At the DFT-PBEsol level, a neutral As vacancy (site 6 of 6) in Ga3Al5As8 (Cm) (32-atom cell, from the pure elements) shows an E_f of 3.67 eV.

At the TM level, neutral V(La) (next to 4 Pd and 8 Si) in La2PdSi3 (Fmmm) (24-atom supercell, referenced to the pure elements) (remark: doubtful: it includes the strain energy of another functional's geometry) shows an E_f of 4.75 eV.

According to LAK, a neutral F interstitial in SnZnGe2O6 (R3) (40-atom cell, from the pure elements) (remark: doubtful: it includes the strain energy of another functional's geometry) has an E_f of -1.98 eV.

According to DFT-HSE06, neutral V(P) (next to 4 B) in AlB2P3 (Pmm2) (48-atom supercell, referenced to the pure elements) (remark: doubtful: it includes the strain energy of another functional's geometry) has an E_f of 5.56 eV.

According to MS-B86bl, a neutral Pt vacancy (site 1 of 4) in Pt2Cu (P3m1) (36-atom cell, Pt-rich) (remark: doubtful: it includes the strain energy of another functional's geometry) has an E_f of 1.63 eV.

According to DFT-r2SCAN, neutral V(Si) in Rb2SiAs2 (Ibam) (30-atom supercell, referenced to the pure elements) has an E_f of 2.98 eV.

At the DFT (LDA) level, a neutral Co-on-Ga antisite (site 2 of 3) in Y4CoGa3 (Pmm2) (32-atom cell, from the pure elements) (remark: doubtful: it includes the strain energy of another functional's geometry) shows an E_f of 1.64 eV.

According to MACE-MPA-0 (machine-learned potential), neutral V(Se) (site 6 of 6) in MgCdSe2 (P3m1) (48-atom supercell, referenced to the pure elements) has an E_f of 4.45 eV.

According to PET-OMAD-S (machine-learned potential), neutral V(Cd) (site 2 of 6) in MgCd6HgTe8 (P1) (32-atom supercell, referenced to the pure elements) has an E_f of 2.29 eV.

At the MACE-MPA-0 (machine-learned potential) level, neutral V(Se) (site 1 of 5) in HfPt4Se10 (P-3m1) (45-atom supercell, referenced to the pure elements) (remark: doubtful: it includes the strain energy of another functional's geometry) shows an E_f of 1.49 eV.

At the r²SCAN+rVV10 level, neutral V(O) (next to 2 Fe) in BaLa4FeCu4O13 (P4/m) (46-atom supercell, referenced to the pure elements) (remark: doubtful: it includes the strain energy of another functional's geometry) shows an E_f of 3.52 eV.

At the DFT (LDA) level, a neutral Te-on-S antisite (site 1 of 4) in a sheet of Sb6S4Te5 (30-atom cell, from the pure elements) (remark: doubtful: it includes the strain energy of another functional's geometry) shows an E_f of 0.21 eV.